{"formula": "C4Nb2Ti3", "sg": "C2/m", "xc": "DFT-r2SCAN", "3d orbital population per Ti atom (occupied states)": 2.8, "normalized first moment of the occupied Ti 3d projected density of states about E_F [eV]": -3.00, "4d orbital population per Nb atom (occupied states)": 4.0, "2p orbital population per C atom (occupied states)": 3.3, "normalized first moment of the occupied C 2p projected density of states about E_F [eV]": -3.73}
{"formula": "C15H19NO3", "sg": "P21", "xc": "r2SCAN+rVV10", "m_e* [m₀]": 18.00}
{"formula": "AgBi2Pd6", "sg": "C2/m", "xc": "DFT-r2SCAN", "real dielectric function ε_1(633 nm)": -4.9, "ε″(633 nm)": 19}
{"formula": "CoIn3", "sg": "P42/mnm", "xc": "DFT-r2SCAN", "average QTAIM atomic volume of Co [Å^3]": 14.5, "average QTAIM atomic volume of In [Å^3]": 22.5}